Crystal & Symmetry & System & Method & Remark & Result \\
\hline
AlB$_{3}$N$_{4}$ & P-43m & uniaxial strain ∥ [110]: -1.5%, transverse dimensions constant & r2SCAN meta-GGA & - & mean nearest-neighbour distance 1.623 Å; shortest Al–X distance (X in the first shell) 1.764 Å; d$_{max}$ from Al to its first coordination shell 1.769 Å \\
CaY2SnO6 & R3 & - & G0W0+BSE & - & E$_{b}$ (lowest direct exciton) 0.547 eV; lowest dipole-allowed exciton energy 4.920 eV; n(589 nm) with excitonic effects 2.047 \\
Rb$_{3}$YI$_{6}$ & R-3 & - & AM05 & doubtful: it includes the strain energy of another functional's geometry & formation energy per atom -1.55 eV atom⁻¹ \\
MoMn$_{2}$O$_{6}$ & P-31m & - & r2SCAN meta-GGA & - & net magnetization 0.89 μB per atom \\